Simulation summary

formula & system & method & remark & fluorine binding energy with respect to interstitial F 6.3 Å into amorphous InGaZnO$_{4}$ (positive = bound), Fermi level at the valence-band maximum of amorphous InGaZnO$_{4}$ [eV] & E$_{bind}$ (> 0 if bound) relative to interstitial F 6.3 Å into amorphous InGaZnO$_{4}$, E$_{F}$ at mid-gap (a-InGaZnO$_{4}$) [eV] \\
\hline
near-interface N_O plus F in an a-Al$_{2}$O$_{3}$/a-InGaZnO$_{4}$ stack & 6.5 Å into the a-InGaZnO$_{4}$ from interface 1 & r²SCAN & one site in one model; includes a wider rearrangement of the stack; an unsure charge correction; its depth differs with its charge; not checked against measurements & 1.90 & 1.17 \\